Calculated properties

According to PET-OMAD-S+D3(BJ) (machine-learned potential), ordered Ag2BiSbTe0.5Se3.5 (space group P1, triclinic) (close pair) has an energy change ΔE on forming the pair from isolated defects of 0.061 eV.

At the PBEsol level, Ca4O16PbY7 (space group C2/m, monoclinic) (far pair) shows an energy change ΔE on forming the pair from isolated defects of -0.670 eV.